Simulation summary

| Compound | Symmetry | Theory | Remark | Energy of mixing from YSi and YGe in the Cmcm structure [meV/atom] |
|---|---|---|---|---|
| monoclinic Y4SiGe3 | Cm | rev-vdW-DF2 | doubtful: it includes the strain energy of another functional's geometry | 5.609 |